First-principles data

When a C atom (bonded to 2 H and 2 C; one of 2 alike) of intact adsorbed Mg(EtCp)2 on α-cristobalite SiO2(101) surface with 4.9 single silanol groups per nm² (adsorption density 0.61 nm⁻²) is calculated with PBEsol ΔSCF on r²SCAN+rVV10 geometries (remark: not checked against measurements), the core-level C 1s binding-energy shift (relative to C bonded to 2 H and 2 C in gaseous Mg(EtCp)2) is -0.93 eV. When a C atom (in C3H5O; bonded to 3 H and C) of reacted EtCOOH (split into C3H5O (on Ni and Si) and OH (on Si)) on bare NiSi(010), in the setting Pnma, whose b is the shortest axis (coverage 0.89 per nm²) is calculated with PBEsol ΔSCF on r²SCAN+rVV10 geometries (remark: not checked against measurements; the thin slab distorts; the surface is metastable, as it has a lower form; other products may be lower), the ΔBE (C 1s, adsorbate-free surface WF added) vs. C bonded to 3 H and C in EtCOOH gas is -1.82 eV.